One impact of a neutral 25 eV Cl atom on clean Ru(0001) (incidence along the surface normal, lateral distance 0.77 Å to an Ru atom at the top and 1.30 Å to an Ru atom 2.0 Å below the top, slab temperature 0 K) was studied in r²SCAN molecular dynamics (remark: one trajectory, not a mean), where its greatest depth of the Cl (below the host's highest atom, negative above it) equals -0.96 Å, its closest approach of the projectile to any Ru atom equals 1.47 Å and its greatest recoil energy of any of the slab's Ru atoms equals 10.34 eV.